First-principles data

## ordered Ba0.5Sr0.5FeO3 [P4/mmm, no. 123]
GGA-PBEsol results
average DOS within approximately ±0.4 eV of the Fermi level: 0.255 states/eV per atom
electron spin polarization in an energy window around E_F: -26.72 %
maximum site-projected spin moment: 2.861 μ_B

## Zr3Se2 [I4/mmm]
HISS results
average DOS within approximately ±0.4 eV of the Fermi level: 0.267 states/eV per atom

## PtNiGe [P4/nmm, no. 129]
GGA-PBEsol results
average DOS within approximately ±0.4 eV of the Fermi level: 0.233 states/eV per atom

## Sr5Ga9 [R-3m, no. 166], Y_Sr center (16-fold site), 1-in-10 replacement
vdW-DF-C09 results
average DOS within approximately ±0.4 eV of the Fermi level: 0.394 states/eV per atom

## Ti2Ir3Rh3 [P-6m2, no. 187], neutral Ir_Rh center, 24-atom supercell
HSEsol results
average DOS within approximately ±0.4 eV of the Fermi level: 0.557 states/eV per atom

## Nb2Ge [I4/mcm, no. 140], Hf_Nb center, 1-in-16 replacement
HSE results
average DOS within approximately ±0.4 eV of the Fermi level: 0.526 states/eV per atom

## CrMnSe4, neutral Mn_Cr center in a sheet, 36-atom supercell
GGA-PBEsol results
average DOS within approximately ±0.4 eV of the Fermi level: 0.449 states/eV per atom
electron spin polarization in an energy window around E_F: 26.69 %
total magnetic moment per cell: 30.91 μ_B
maximum site-projected spin moment: 2.834 μ_B

## Pd3AuSb8 [R-3, no. 148], Bi_Sb center (next to 1 Au, 2 Pd and 1 Sb), 1-in-16 replacement
TASK results
average DOS within approximately ±0.4 eV of the Fermi level: 0.311 states/eV per atom

## Sn4Si2Ge5N [P1, no. 1], middle dopant pair
HSE results
average DOS within approximately ±0.4 eV of the Fermi level: 0.170 states/eV per atom

## Sc2C [P-3m1], Ta substituting for Sc, 1 in 18
r2SCAN-L results
average DOS within approximately ±0.4 eV of the Fermi level: 0.819 states/eV per atom

## Pt5S2Se6Te2 [Cm], neutral Pt vacancy (next to 4 Se and 2 Te), 30-atom cell
DFT-LDA results
average DOS within approximately ±0.4 eV of the Fermi level: 0.346 states/eV per atom

## AuAl [Pnma, no. 62], Fe_Au center, dopant: Fe, 6.25%
r²SCAN results
average DOS within approximately ±0.4 eV of the Fermi level: 0.237 states/eV per atom
electron spin polarization in an energy window around E_F: -7.72 %
maximum site-projected spin moment: 2.080 μ_B